- rhombohedral BaMg(SO4)2 [R-3, no. 148]: r2SCAN O c-axis RMS displacement at 298 K 0.109 Å, root-mean-square displacement of oxygen perpendicular to the c axis at 298 K 0.097 Å
- CaGeSeO6 [P312]: r2SCAN (remark: signs depend on the cell's orientation) piezoelectric matrix element d14 (strain-charge form) -0.5 pC/N, piezoelectric matrix element d22 (strain-charge form) 0.7 pC/N
- triclinic CaRuO4 [P-1, no. 2], at T = 300 K: r2SCAN lattice contribution to the thermal conductivity 3.0 W/mK, lattice thermal conductivity κl in the absence of isotopic disorder 3.1 W/mK, κL at 100 nm grain size 2.5 W/mK, phonon thermal diffusivity 1.2 mm²/s, volumetric specific heat at constant volume 2.50 MJ/(m³ K), anharmonic phonon line width in % of frequency (heat-capacity-weighted average) 2.9
- Ag2SiTe3 [Cmc21]: r2SCAN+rVV10 constant-volume specific heat capacity at 298 K 0.227 J/(g K)
- monoclinic Pb3ZrTi2O9 [Cm, no. 8]: r2SCAN high-frequency relative permittivity 5.96, ionic contribution to the dielectric constant 102, n 2.44, birefringence δ 0.073, optical reflectivity at photon energies below Eg 0.175, electronic part of the polarisability (αel) 30.1 Å³ per formula unit
- cubic BaCl2 [Fm-3m], holes: r2SCAN + SOC thermopower S with 1e+18 carriers/cm³ at 900 K 891 μV/K, thermopower S with 1e+19 carriers/cm³ at 900 K 693 μV/K, thermopower S with 1e+20 carriers/cm³ at 900 K 495 μV/K, thermopower S with 1e+21 carriers/cm³ at 900 K 299 μV/K
- KZn2(BO3)Br2 [R32]: r2SCAN ordinary refractive index 1.587, index of refraction for c-polarized light 1.624
- monoclinic Mg2V3O8 [C2/m, no. 12]: r2SCAN+U and HSE06 static k value 24.7